Computed values

When SrSi4O9 (C2) is calculated with HISS, the bulk modulus is 164 GPa. We ran PET-MAD-S 1.6 (machine-learned potential) on Sc6SnTe4S (C2/m) and found that its bulk modulus is 61 GPa. We ran GGA-PBEsol on Mg3HgS4 (P-43m) and found that its bulk modulus is 58 GPa. We ran SevenNet-l3i5 (machine-learned potential) on Hf3Zn5 (Pmmm) and found that its bulk modulus is 103 GPa. We ran PET-MAD-S 1.6 (machine-learned potential) on Cu2HgSnTe4 (I-4) and found that its bulk modulus is 47 GPa. When IrCuAl (Imma) is calculated with MACE-MPA-0 (machine-learned potential), the bulk modulus is 194 GPa. We ran MACE-MPA-0 (machine-learned potential) on Cr2NiB2 (Immm) and found that its bulk modulus is 275 GPa. When GeSn6C (R3m) is calculated with MACE-MPA-0 (machine-learned potential), the bulk modulus is 47 GPa.